At the r2SCAN-D4//ωB97X-D3(BJ) level, gaseous SiMe2(OEt)2 (name: diethoxydimethylsilane) (remark: not checked against measurements) shows a vertical ionization energy of 9.12 eV and an adiabatic ionization energy of 8.77 eV. At the ωB97M(2)//PBE0-D3(BJ) level, gaseous [V(OMe)4]2 (remark: a ground state's spin is unsure) shows an energy of the broken-symmetry singlet relative to the triplet of 0.2 kJ/mol. According to optB88-vdW//rev-vdW-DF2, the reaction cyclo[CCH2CH2CH(O)CHCH2CH2CH]* → cyclo[CCH(O)CH2CH2CCHCH2CH2]* + H* on Ru(0001) (remark: the same calculation in rev-vdW-DF2 missed its lab check) has an activation barrier from the adsorbed reactant of 0.31 eV. At the transition-state theory on r2SCAN+rVV10 level, the reaction Hf(NMe2)4 → HfC8H24N4(H)* (in which the surface's O-H bond parts, with what it took from the surface in brackets; Hf(NMe2)4 = tetrakis(dimethylamido)hafnium) at a full inhibitor layer of benzenethiol (bound by PhSH + OH* → C6H5S* + H2O; 4.2 per nm²), less one molecule per cell, on amorphous HfO2 with 6.7 OH per nm² (1.19 nm² cell, gas at 10 Pa) (remark: not checked against measurements; an unconfirmed saddle; one patch of a glass that a learned potential made; the product can fall back, so it assumes a further step that takes 1 s; with estimated vibrations) shows a log10 of the net rate per site in s⁻¹, ignoring competing reactions (150 °C) of -2.3, a log10 of the net rate per site in s⁻¹, ignoring competing reactions (250 °C) of -5.9 and a log10 of the net rate per site in s⁻¹, ignoring competing reactions (350 °C) of -8.3. At the RPBE//rev-vdW-DF2 level, an adlayer of PhEt on Mo(110) (1.75 nm² cell, PhEt: ethylbenzene) (remark: not checked against measurements; at best metastable in rev-vdW-DF2; a forced packing, past saturation) shows a mean adsorption energy per adsorbate (negative if bound) (3.4 per nm²) of 0.66 eV. According to r2SCAN-D4/SMD//B3LYP-D4 with no outer waters, the aqueous conversion of [Ba(HPO4)(H2O)8] (capped square antiprismatic, singlet, ligand bound by 1 phosphoryl O, protonated at phosphoryl O) to [Ba(HPO4)(H2O)6] (dodecahedral, singlet, ligand bound by 1 phosphoryl O and 1 phosphoryl OH, protonated at coordinated phosphoryl O) (balanced by liquid water; ligand, in any protonation state: phosphate) (remark: not checked against measurements) has a standard Gibbs energy change at 25 °C of 10.4 kJ/mol. According to HISS, O-site F in amorphous Ga-Zn mixed oxide ([Ga]:[Zn] = 2:1) (O site, d(Ga–O) = 1.82, 1.84 Å and d(Zn–O) = 1.95 Å in the defect-free cell) (remark: a learned potential made the glass; not checked against measurements; one site in one model; includes a lasting rearrangement of the glass) has a transition level below conduction band (+1/-1) of -0.16 eV. According to harmonic transition-state theory on optB88-vdW//rev-vdW-DF2, SiF4* → SiF3* + F* on the Si-terminated tetragonal MoSi2(112) surface (remark: the same calculation in rev-vdW-DF2 missed its lab check on barriers; DFT didn't follow the whole path) has a log10 of the forward rate constant in s⁻¹ (200 °C) of 3.3, a log10 of the forward rate constant in s⁻¹ (300 °C) of 4.7, a log10 of the forward rate constant in s⁻¹ (400 °C) of 5.7, a log10 of the backward rate constant in s⁻¹ (300 °C, per site at unit coverages) of -3.5 and a log10 of the reaction probability per collision from the gas (300 °C) of -7.9. According to HSE06, interstitial H near the interface of amorphous Al2O3 on amorphous InGa3Zn2O8 (4.0 Å into the amorphous InGa3Zn2O8 from interface 1, bonded to 1 O at charge +1, bonded to 1 Ga + 1 Zn at charge -1, Fermi level at the VBM of amorphous InGa3Zn2O8, against H2 molecules) (remark: one site in one model; includes a wider rearrangement of the stack; not checked against measurements) has a formation energy (charge 0) of 2.88 eV and a formation energy (charge -1) of 3.68 eV. According to ωB97X-D3(BJ), gaseous NbF5(CO) (name: carbonylpentafluoroniobium) has a Hirshfeld charge on the Nb atom of 1.05 e, a least positive Hirshfeld charge on one F atom of -0.25 e, a most positive Hirshfeld charge on one F atom of -0.20 e and a Hirshfeld charge on the carbonyl ligand of 0.16 e. According to r2SCAN ΔSCF on r2SCAN+rVV10 geometries, a surface W atom (bonded to 10 W, and to O of the adsorbate; 0.3 Å above the adsorbate-free surface's top heavy atom) beside reacted Si(OEt)4 (split into C6H15O3Si (on W) and C2H5O (on W)) on bare W(110) surface (surface coverage 0.88 nm⁻²) (remark: its lab check passed, but had no case like this; other products may be lower) has a core-level W 4f7/2 binding energy (from the Fermi level, calibrated to one measured line) of 31.86 eV, a core-level W 4f7/2 binding-energy shift (relative to the substrate's own line) of 0.47 eV, an initial-state part of the W 4f7/2 shift (relative to the substrate's own line) of 0.55 eV and a final-state (screening) part of the W 4f7/2 shift (relative to the substrate's own line) of -0.08 eV. According to PBEsol + transition-state theory with r2SCAN vibrations, Ta–Si vacancy pair in hexagonal TaSi2 (tantalum disilicide) (space group P6222) (remark: the same calculation in r2SCAN missed its lab check on diffusion in compounds; a lower path may exist) has a log10 of the defect's own diffusion coefficient in cm²/s at 300 °C (along c) of -26.8. At the RPBE//rev-vdW-DF2 level, the reaction AlH(CH3)2* + TaBr5* → AlH(CH3)2Br* + TaBr4* on the Al-terminated Al3Ta(110) surface (remark: this method puts whole depositions too far uphill) shows a reaction energy (each species adsorbed separately) of -1.08 eV. According to r2SCAN (VASP), Pd on Al's site at the intrinsic stacking fault on (111) in Al (space group Fm-3m) (remark: not checked against measurements) has a segregation energy (on the site nearest the fault plane, negative if bound) of 0.047 eV and a segregation energy (on the lowest site near the fault, negative if bound) of -0.036 eV. At the r2SCAN ΔSCF on HSE06+D3(BJ) geometries level, an Al atom (bonded to 5 O at 1.77 to 2.01 Å; 4.8 Å into the amorphous Al2O3 from the interface) in a stack of 1L MoS2 covered by amorphous Al2O3 (remark: atoms' shifts narrowly missed their lab check; one small model of the interface; the frozen core made Al's shifts 12% off in test molecules) shows a core-level Al 2p binding-energy shift (relative to the mean line inside the amorphous Al2O3) of 0.24 eV. At the DD-PBE0 on HSE06 geometries level, a Sb substitutional next to a Si self-interstitial in diamond cubic silicon (charge 0, spin 1/2, about Cs symmetry, nucleus: Si with 4 Si at 2.30 to 2.36 Å, 3.69 Å from the atom with the most spin, mean of 2 alike) (remark: the isotropic part lacks core polarization) shows an isotropic ²⁹Si hyperfine coupling a of -34.3 MHz and an axial ²⁹Si hyperfine coupling b (A∥ = a + 2b) of -1.94 MHz.